DFT results

[SCAN] trigonal In2PSb in P3m1, trigonal, biaxially strained by +0.5% in the (0001) plane: near-Fermi-level density of states (DOS, window half-width ≈ 0.2 eV) = 0.034 states/eV per atom
[LAK] SnReSSe3 in P3m1: near-Fermi-level density of states (DOS, window half-width ≈ 0.2 eV) = 0.386 states/eV per atom
[WC] tetragonal BaSrRu2O6 in P4/mmm, tetragonal: near-Fermi-level density of states (DOS, window half-width ≈ 0.2 eV) = 0.508 states/eV per atom, spin polarization around the Fermi energy = 3.26 %, maximum site-projected spin moment = 1.220 Bohr magnetons
[LDA] trigonal TiWTaC3 in P3m1, trigonal: near-Fermi-level density of states (DOS, window half-width ≈ 0.2 eV) = 0.345 states/eV per atom
[rSCAN] orthorhombic Cd3Zn3C2Te2 in Cmm2, orthorhombic: near-Fermi-level density of states (DOS, window half-width ≈ 0.2 eV) = 0.213 states/eV per atom
[PBE] LaAuAl3 in I4mm, on the lattice of LaCuAl3: near-Fermi-level density of states (DOS, window half-width ≈ 0.2 eV) = 0.252 states/eV per atom, direction-averaged ωp = 4.106 eV, ħω_p,ab = 4.219 eV, c-axis Drude plasma frequency = 3.869 eV, mean ρ0 × λ over crystal directions = 21.80 10⁻¹⁶ Ω m², ρ0λ within the basal plane = 21.30 10⁻¹⁶ Ω m²
[PBE] monoclinic Pt2PdIrSi4 in Pm, monoclinic, using the Pt2PdNiSi4 cell parameters: near-Fermi-level density of states (DOS, window half-width ≈ 0.2 eV) = 0.236 states/eV per atom
[SCAN] MoSiC2 in P3m1, +3% uniaxial strain along [0001]: near-Fermi-level density of states (DOS, window half-width ≈ 0.2 eV) = 0.275 states/eV per atom, ⟨vF⟩ = 3.910 10⁵ m/s
[revPBE] VMn3N in Pm-3m (remark: doubtful): near-Fermi-level density of states (DOS, window half-width ≈ 0.2 eV) = 0.657 states/eV per atom
[revTPSS] GeSi3 in R-3m: near-Fermi-level density of states (DOS, window half-width ≈ 0.2 eV) = 0.442 states/eV per atom, ⟨vF⟩ = 8.488 10⁵ m/s
[rSCAN] hexagonal ReSeTe in P-6m2, hexagonal: near-Fermi-level density of states (DOS, window half-width ≈ 0.2 eV) = 0.919 states/eV per atom
[r2SCAN] cubic Sn3Sb2 in Pn-3m, cubic (remark: doubtful: the k-mesh, or the interpolation on it, may be too coarse): near-Fermi-level density of states (DOS, window half-width ≈ 0.2 eV) = 0.328 states/eV per atom
[PBEsol] trigonal NbTa2 in P-3m1, trigonal, using the NbW2 cell parameters: near-Fermi-level density of states (DOS, window half-width ≈ 0.2 eV) = 1.194 states/eV per atom
[PBEsol] TiTa in Cmmm, +1.5% uniaxial strain along [100]: near-Fermi-level density of states (DOS, window half-width ≈ 0.2 eV) = 1.763 states/eV per atom, ⟨vF⟩ = 3.593 10⁵ m/s, strain energy = 1.073 meV/atom, applied uniaxial stress (σ > 0 for tension) = 1.175 GPa
[RPBE] AgCu5Pb2 in Amm2, on the lattice of AgCu5Sn2: near-Fermi-level density of states (DOS, window half-width ≈ 0.2 eV) = 0.281 states/eV per atom
[PBE] ε-Ni3N: near-Fermi-level density of states (DOS, window half-width ≈ 0.2 eV) = 0.596 states/eV per atom